[DFT-r2SCAN] diamond (C), Mg–C complex (Mg_C–C_i), defect charge -1, near-Cs geometry, strictly C1: mean distance from C to 2 C neighbours (for the defect's C) = 1.533 Å, net spin moment = 1 μB